Formula	Space group	Method	Remark	Result
Cs2PdBr4Cl2	I4/mmm	r²SCAN+rVV10	-	computed least direct gap 0.74 eV
PdPtF6	P2_1/c	HSE	-	computed least direct gap 3.40 eV
CsMnIn2Br5	I4/mcm	HSE	-	computed least direct gap 3.12 eV
LaCe2GeN5	I4/mcm	HSE	-	computed least direct gap 1.83 eV; computed band gap with spin-orbit coupling 1.79 eV
LaAuO2	Immm	HSE	-	computed least direct gap 2.01 eV; computed band gap with spin-orbit coupling 1.79 eV; computed least direct gap with spin-orbit coupling 1.82 eV
BaPdIO6	C2	HSE	-	computed least direct gap 2.46 eV
C21H17ClFN3O2	P1	HSE	-	computed least direct gap 4.44 eV; computed band gap with spin-orbit coupling 4.41 eV
C8H28Cu2N12O6S6	P-1	HSE	-	computed least direct gap 3.29 eV; computed band gap with spin-orbit coupling 3.28 eV
Rb3Pm2HoTe6	C2/m	HSE	4f levels left out	computed least direct gap 2.53 eV
YCmCl6	C2	HSE	-	computed least direct gap 5.77 eV; computed band gap with spin-orbit coupling 5.17 eV
KTlTeO3	P-3	r²SCAN	-	computed least direct gap 3.07 eV; computed band gap with spin-orbit coupling 2.71 eV
Na2CuF6	P2_1/c	HSE	-	computed least direct gap 2.22 eV
LaY3Se6	P2_1/m	r²SCAN+rVV10	-	computed least direct gap 1.05 eV
La3SmN4	P2/c	HSE	4f levels left out	computed least direct gap 0.86 eV
C7H6BNO2	Fdd2	HSE	-	computed least direct gap 4.52 eV; computed band gap with spin-orbit coupling 4.50 eV
C7H11N3O5	P2_1	HSE	-	computed least direct gap 6.14 eV; computed band gap with spin-orbit coupling 6.08 eV
RbCdFe2Br8	C2/m	HSE	-	computed least direct gap 0.69 eV
Cs2RbHoF6	P2_1/c	r²SCAN	4f levels left out	computed least direct gap 7.35 eV
Ba2MnTe2F2	P-4m2	HSE	-	computed least direct gap 2.79 eV; computed band gap with spin-orbit coupling 2.65 eV
two-layer pseudowollastonite (CaSiO3)	-	GW (G₀W₀@r²SCAN)	-	computed least direct gap 7.99 eV; quasiparticle weight at valence top 0.80; quasiparticle weight at conduction bottom 0.87
Fr2TlYF6	Fm-3m	HSE	-	computed least direct gap 6.24 eV; computed band gap with spin-orbit coupling 5.75 eV; computed least direct gap with spin-orbit coupling 5.98 eV
Li6Ir2O7	P-1	HSE	-	computed least direct gap 1.45 eV; computed band gap with spin-orbit coupling 1.23 eV; computed least direct gap with spin-orbit coupling 1.25 eV
Sr2UO4	Pbam	HSE	-	computed least direct gap 2.28 eV
CsMgPuTe3	Cmcm	r²SCAN+rVV10	-	computed least direct gap 0.72 eV; computed band gap with spin-orbit coupling 0.40 eV